Computed values

When hexagonal WNi2 (P6/mmm) is calculated with AM05 (remark: without LO-TO splitting), the top optical phonon is 343 cm-1.